DFT results

With r2SCAN+rVV10, we obtain for tetragonal ordered MgTe0.5S0.5 (I-42d) a formation energy per atom of -1.31 eV atom⁻¹.
With r2SCAN, we obtain for monoclinic YAl7N8 (Cm) a formation energy per atom of -1.53 eV atom⁻¹.